* TaNbRu (P3m1): r2SCAN elastic modulus c11 376 GPa, elastic modulus c12 163 GPa, elastic modulus c13 185 GPa, elastic modulus c33 349 GPa, elastic modulus c44 134 GPa, elastic modulus c14 -33.7 GPa
* Y2Mg3Ni2 (Cmmm, orthorhombic): r2SCAN elastic modulus c11 78.0 GPa, elastic modulus c12 44.5 GPa, elastic modulus c13 54.0 GPa, elastic modulus c22 80.9 GPa, elastic modulus c23 33.0 GPa, elastic modulus c33 80.2 GPa
* KZnB3O6 (P-1, triclinic): r2SCAN elastic modulus c11 82.4 GPa, elastic modulus c12 43.9 GPa, elastic modulus c13 44.0 GPa, elastic modulus c22 88.5 GPa, elastic modulus c23 46.4 GPa, elastic modulus c33 113 GPa
* PbBPO5 (lead borophosphate) (P3121, trigonal): r2SCAN elastic modulus c11 166 GPa, elastic modulus c12 72.1 GPa, elastic modulus c13 51.2 GPa, elastic modulus c33 238 GPa, elastic modulus c44 39.3 GPa, elastic modulus c14 0.9 GPa
* Sr3Au4Al4 (I-43m): r2SCAN elastic modulus c11 120 GPa, elastic modulus c12 43.7 GPa, elastic modulus c44 9.0 GPa
* Y3RuIn3Sn2 (P-62m, hexagonal): r2SCAN elastic modulus c11 125 GPa, elastic modulus c12 47.7 GPa, elastic modulus c13 50.4 GPa, elastic modulus c33 131 GPa, elastic modulus c44 57.4 GPa
* NbPt2Zn (P4/mmm, tetragonal): r2SCAN elastic modulus c11 384 GPa, elastic modulus c12 103 GPa, elastic modulus c13 172 GPa, elastic modulus c33 294 GPa, elastic modulus c44 119 GPa, elastic modulus c66 72.1 GPa
* Y3RhZn2 (Cmmm, orthorhombic): r2SCAN elastic modulus c11 133 GPa, elastic modulus c12 49.2 GPa, elastic modulus c13 54.6 GPa, elastic modulus c22 136 GPa, elastic modulus c23 55.9 GPa, elastic modulus c33 117 GPa
* MgAg2Au8 (C2/m, monoclinic): r2SCAN elastic modulus c46 0.8 GPa
* YScFe2Ge2C (Cm, monoclinic): r2SCAN elastic modulus c11 228 GPa, elastic modulus c12 78.2 GPa, elastic modulus c13 45.3 GPa, elastic modulus c22 178 GPa, elastic modulus c23 96.3 GPa, elastic modulus c33 187 GPa
* BaAg6P2 (P4/mmm, tetragonal): r2SCAN elastic modulus c11 109 GPa, elastic modulus c12 16.1 GPa, elastic modulus c13 52.6 GPa, elastic modulus c33 75.2 GPa, elastic modulus c44 26.7 GPa, elastic modulus c66 15.7 GPa
* C3H3O3N2Br (P21/m, monoclinic): r2SCAN+rVV10 elastic modulus c44 3.4 GPa, elastic modulus c55 18.2 GPa, elastic modulus c66 2.9 GPa, elastic modulus c15 -1.6 GPa, elastic modulus c25 2.3 GPa, elastic modulus c35 -3.6 GPa